DFT results

Calculations on wurtzite Al<sub>0.75</sub>Sc<sub>0.25</sub>N containing 16.7 at.% lanthanum relative to total cations ((0001) monodomain film, in-plane biaxial strain -1%, a single quasi-random Al<sub>28</sub>Sc<sub>12</sub>La<sub>8</sub>N<sub>48</sub> configuration) with PBEsol (remark: not checked against measurements) yield an elastic stiffness coefficient c11 (Voigt notation) of 210 GPa, an elastic stiffness coefficient c12 (Voigt notation) of 130 GPa, an elastic stiffness coefficient c13 (Voigt notation) of 116 GPa, an elastic stiffness coefficient c33 (Voigt notation) of 212 GPa and an elastic stiffness coefficient c44 (Voigt notation) of 55 GPa.

With r2SCAN ΔSCF on r2SCAN+rVV10 geometries, we obtain for a surface O atom (bonded to 2 Al, and to Al of the adsorbate; level with the adsorbate-free surface's top heavy atom; one of 3 alike) beside the adsorbed product of the step O-H* + (O)2AlCl* → (O)3Al* + HCl (earlier: AlCl3 monomer binds at O-H and loses Cl as HCl, then the grafted group loses Cl as HCl to another O-H) on hydroxylated α-Al2O3(0001), with 15.3 bridging OH per nm² (coverage 0.73 per nm²) (remark: its lab check passed, but had no case like this; the product may have lower forms) an O 1s core-electron binding energy (CEBE) from the adsorbate-free substrate's vacuum level on a scale anchored to one measured line of 533.99 eV, an O 1s relative binding energy (substrate line set to zero) of -0.25 eV, a ΔBE_initial(O 1s) vs. substrate peak of -0.75 eV and a ΔBE_final(O 1s) vs. substrate peak of 0.50 eV.

Calculations on Mo on C's site in 4H-SiC [P63mc] (4H polytype, hexagonal (h) C site, charge +2, Mo relaxed off the site, like an interstitial beside a vacancy, no free-carrier scattering, averaged over directions) with PBEsol (partly with r2SCAN force constants) + T-matrix and Boltzmann transport (remark: the same calculation in r2SCAN missed its lab check on dopants that give free carriers; the defect's scattering is probably a little low; rough, as it's largely extrapolated to long waves; from a small supercell, whose images affect the defect strongly) yield a 300 K lattice thermal conductivity at a defect density of 1E21 cm-3 of 37.9 W m⁻¹ K⁻¹.

With r2SCAN+rVV10, we obtain for a Cl atom (bonded to Ru of the surface; one of 3 alike) of reacted InCl3 (split into In (on Ru) and 3 × Cl (on Ru)) on Ru(0001) with a quarter monolayer of atomic oxygen adsorbed at hcp hollows in a (2×2) arrangement (surface coverage 0.99 nm⁻²) (remark: other products may be lower) an adsorbate–substrate bond distance d(Cl–Ru) of 2.34 Å and a height along the surface normal, measured from the adsorbate-free slab's topmost heavy atom of 1.2 Å.

Calculations on a single gas-phase pair of neutral Rb and Re atoms (lowest-energy electronic solution found, vs. two non-interacting atoms) with scalar-relativistic ωB97M-V (remark: not checked against measurements) yield a pair interaction energy at an interatomic distance of 0.8 Å of 584.4 eV, a pair interaction energy at an interatomic distance of 0.9 Å of 363.2 eV and a pair interaction energy at an interatomic distance of 1 Å of 230.1 eV.

Calculations on an O atom (bonded to 1 In and 2 Ga; 3.45 Å from the defect) at an O vacancy (charge 0; the missing O was bonded to 1 In and 2 Zn; nearest metals Zn at 1.6 Å, In at 1.8 Å, Zn at 2.1 Å, Zn at 3.8 Å and In at 4.0 Å) in a-InGaZnO<sub>4</sub> at a low density of 5.24 g/cm³ with HSE06 on r2SCAN geometries (remark: such values missed their lab check; a learned potential made the glass) yield an electric quadrupole coupling constant C_Q of the O-17 nucleus of -5.41 MHz.

Calculations on a single gas-phase pair of neutral As and Sr atoms (lowest electronic state found, classical scattering, repulsive part of the potential, Sr projectile on a stationary As target, lab-frame energy) with scalar-relativistic r2SCAN (remark: not checked against measurements) yield a −(1/N)(dE/dx)_n at E = 217 eV of 493 eV Å², a −(1/N)(dE/dx)_n at E = 651 eV of 891 eV Å², a −(1/N)(dE/dx)_n at E = 2169 eV of 1570 eV Å² and a −(1/N)(dE/dx)_n at E = 6508 eV of 2490 eV Å².

Calculations on the aqueous-phase ligand substitution step [Zn(H<sub>2</sub>O)<sub>6</sub>]²⁺ + CH<sub>4</sub>N<sub>2</sub>O ⇄ [Zn(CH<sub>4</sub>N<sub>2</sub>O)(H<sub>2</sub>O)<sub>5</sub>]²⁺ + H<sub>2</sub>O (ligand, in any protonation state: urea) with r2SCAN-D4/SMD//B3LYP-D4 with 12 explicit outer waters (remark: the same calculation in ωB97M-V/SMD missed its lab check; the method's mean absolute error on like measurements is 1.9 log units) yield a log10 of the stability constant at 25 °C of 0.6.